{"formula": "PdRuSi", "sg": "P-62m", "xc": "MACE-MPA-0 (machine-learned potential)", "volume [A^3/atom]": 14.0}
{"formula": "CPb3", "sg": "P-4m2", "xc": "PBE", "volume [A^3/atom]": 29.0}